Nb + Lu system (two neutral atoms in free space), lowest-energy spin-unrestricted solution found | scalar-relativistic r2SCAN | number of spin-up minus spin-down electrons with the atoms 0.35 Å apart: 4 | number of spin-up minus spin-down electrons with the atoms 0.4 Å apart: 0.00 | number of spin-up minus spin-down electrons with the atoms 0.45 Å apart: 0.00 | number of spin-up minus spin-down electrons with the atoms 0.5 Å apart: 0.00 | number of spin-up minus spin-down electrons with the atoms 0.6 Å apart: 0.00 | number of spin-up minus spin-down electrons with the atoms 0.7 Å apart: 0.00
pair of neutral Cd atoms in vacuum, lowest-energy spin-unrestricted solution found | scalar-relativistic r2SCAN | number of spin-up minus spin-down electrons with the atoms 0.9 Å apart: 2 | number of spin-up minus spin-down electrons with the atoms 1 Å apart: 2 | number of spin-up minus spin-down electrons with the atoms 1.1 Å apart: 2 | number of spin-up minus spin-down electrons with the atoms 1.2 Å apart: 2 | number of spin-up minus spin-down electrons with the atoms 1.3 Å apart: 2 | number of spin-up minus spin-down electrons with the atoms 1.4 Å apart: 2